- CH3C(CH2)CH3 on Ir(111): detailed balance with unit sticking on rev-vdW-DF2 (remark: this method missed its lab check on binding energies) log10 k_des (s⁻¹) at 200 °C 4.5, log10 k_des (s⁻¹) at 300 °C 6.8, log10 k_des (s⁻¹) at 400 °C 8.3
- tmeda adsorbed on Al/Ni-terminated NiAl(110), tmeda: tetramethylethylenediamine: detailed balance with unit sticking on r2SCAN+rVV10//rev-vdW-DF2 (remark: the same calculation in rev-vdW-DF2 missed its lab check on binding energies) log10 k_des (s⁻¹) at 200 °C 3.3, log10 k_des (s⁻¹) at 300 °C 5.9, log10 k_des (s⁻¹) at 400 °C 7.8
- SiClI3 adsorbed at the (011) face of PtSi with Si termination (axis convention b < a < c): detailed balance with unit sticking on optB88-vdW//rev-vdW-DF2 (remark: the same calculation in rev-vdW-DF2 missed its lab check on binding energies; a pose with a barely broken bond is lower; some starts fell apart, so it may be short-lived) log10 k_des (s⁻¹) at 200 °C 9.0, log10 k_des (s⁻¹) at 300 °C 10.4, log10 k_des (s⁻¹) at 400 °C 11.3
- CH3NH2 adsorbed on Co/Si-terminated CoSi(100): detailed balance with unit sticking on RPBE//rev-vdW-DF2 (remark: the same calculation in rev-vdW-DF2 missed its lab check on binding energies) log10 k_des (s⁻¹) at 200 °C 9.0, log10 k_des (s⁻¹) at 300 °C 10.3, log10 k_des (s⁻¹) at 400 °C 11.2